First-principles data

HgAs₂(0001) surface (space group P-3m1) | r2SCAN meta-GGA | E_surf: 0.07 J m⁻²
NOF₃ (trifluoramine oxide) (space group Pa-3), (111) slab | r2SCAN meta-GGA | E_surf: 0.03 J m⁻²
chalcopyrite BeCN₂(110) surface | r2SCAN meta-GGA | E_surf: 1.82 J m⁻²
Re4Os4Ge3Si10 (space group C2/c), (10-1) surface | r2SCAN meta-GGA (remark: perhaps lowered by a distortion) | E_surf: 2.22 J m⁻²